[PBEsol ΔSCF on r2SCAN+rVV10 geometries] bare W(110), surface W atom (bonded to 10 W, and to N of the adsorbate; 0.2 Å above the adsorbate-free surface's top heavy atom; one of 3 alike) beside intact adsorbed Hf(NEtMe)4, coverage 0.67 per nm² (remark: its lab check passed, but had no case like this): W 4f7/2 core-level binding energy (CLBE, Fermi-level reference, aligned to one measured peak) = 31.30 eV, W 4f7/2 chemical shift referenced to the substrate's own W 4f7/2 line = -0.10 eV
[HSE06] F-decorated V_O near the interface between HfO2 and GaN(0001), 0.8 Å into amorphous HfO2 from interface 1 (Ga face, (0001), of GaN) (remark: one site in one model; includes a wider rearrangement of the stack; a lower structure may be missing; not checked against measurements): E_pass (vs. F2 molecules, E_F at GaN midgap, exothermic if negative) = -5.26 eV, passivation energy E_pass (HF in, 1/2 H2 out, negative = exothermic) at midgap Fermi level of GaN = -2.35 eV
[RPBE-D3(0) on r2SCAN+rVV10 geometries] one P atom on suspended 1H-MoS2 monolayer with a closest-spaced top–bottom pair of S vacancies, TS geometry for crossing the membrane (remark: bonds of the sheet break open): net spin magnetisation = 1 Bohr magnetons
[r²SCAN] Ru interstitial in a-GeSe, defect charge +2, E_F at mid-gap, mean over cells (lowest-energy site in each) (remark: not checked against measurements; a learned potential made the glass; the glass settled further in some cells): dissolution energy relative to bulk Ru = 0.00 eV, E_sol vs. isolated Ru atom = -6.27 eV
[transition-state theory on r2SCAN+rVV10] porous carbon-doped oxide (SiCOH) with a methyl-to-silicon ratio of 2:3 (Si27C18O45H54 supercell), reaction Si-CH3 + HBr → Si-Br + CH4 of one molecule with one Si-CH3 bond, representative scissile bond of 1.84 Å, attacked Si center bearing 3 O and 1 C, departing C bearing 3 H and 1 Si, angled 110°, 111° and 112° from that bond (remark: not checked against measurements; the glass is a bond-switching model; no tunnelling or back reaction): log10 of the frequency factor in s⁻¹ at 25 °C, zero-point term included = 11.6, lg k at 400 °C (rate constant k in s⁻¹, reactant molecule already beside the bond) = -1.5, log10 per-bond rate (s⁻¹, equilibrated with 1 bar of gas, 400 °C) = -5.9, log10 of the frequency factor in s⁻¹ at 400 °C, zero-point term included = 12.2, lg k at 900 °C (rate constant k in s⁻¹, reactant molecule already beside the bond) = 4.5, log10 per-bond rate (s⁻¹, equilibrated with 1 bar of gas, 900 °C) = -0.9
[TASK on r2SCAN geometries] P6_3mc AlN with a substitutional S_N concentration of 6.7×10²⁰ cm⁻³ (1.39% of N sites), neutral dopant superlattice, lattice fixed at the undoped r2SCAN value, C_s site, without SOC (remark: not checked against measurements): total moment μ_tot per dopant = 1 Bohr magnetons, magnetisation projected onto the S atom = 0.00 Bohr magnetons, spin moment on the atoms adjacent to S = 0.13 Bohr magnetons
[r²SCAN] Nb-site Re in amorphous Ni60Nb40, averaged over sites (remark: a learned potential made the glass): Bader charge of Re = -0.58 e, Bader volume of Re = 18.9 Å^3, magnetic moment of Re = 0 Bohr magnetons, nearest-neighbor distance of Re = 2.61 Å
[r2SCAN+rVV10] fivefold site on the (01-12) surface of GaF3, ligand transfer F* + HCOOH → HCOO* + HF, which hands HCOO to a top Ga atom (originally bonded to 5 F), 2.01 nm² slab cell: interatomic O-Ga distance in the activated complex (bond made by the reaction) = 1.90 Å, interatomic H-F distance in the activated complex (bond made by the reaction) = 1.01 Å, r(H-O) at the TS, bond broken = 1.38 Å, r(F-Ga) at the TS, bond broken = 2.12 Å, lower bound on the imaginary frequency of the transition state = 167 cm^-1